Simulation summary

[PBEsol] W at the Σ13 (510)[001] symmetric tilt grain boundary in bcc Mo, 1.32 solute atoms per nm² (remark: the same calculation in r2SCAN missed its lab check; the solute's site lies off the boundary plane): solute segregation energy from its most stable site in bulk Mo to the most favourable segregation site (negative for exothermic segregation) = 0.03 eV